1. VIrAl2 (Fm-3m), (110) surface, 6.4 Å film: LDA specific surface energy 2.18 J m⁻²